Formula & Case & Functional & Remark & Y 3d5/2 BE (vs. E_vac of the adsorbate-free surface, one-point calibration to experiment) [eV] \\
\hline
(101) surface of α-cristobalite SiO2 with a single-silanol density of 4.9 nm⁻² & Y atom (in C10H10O3Y; bonded to 8 C, and to 2 O of the surface) of the adsorbed product of the step O-Y(C5H5)2* + O3 → O-Y(C5H5)(C5H5O3)* (earlier: YCp3 binds at O-H and loses Cp as CpH), adsorbate coverage of 0.61 per nm² & PBEsol ΔSCF on r²SCAN+rVV10 geometries & its lab check passed, but had no case like this; its calibration, in a metal, may not carry over; the product may have lower forms; less sure for a transition metal in a compound & 162.33 \\